Simulation summary

| Compound | Space group | Functional | Speed of sound (shear waves, polycrystal) [km s⁻¹] | θ_D from the mean sound velocity [K] |
|---|---|---|---|---|
| YCN2F | Cmcm | PBEsol | 3.539 | 518.0 |
| MgBe3P2N6 | P1 | PET-OMAD-S (machine-learned potential) | 6.569 | 1059 |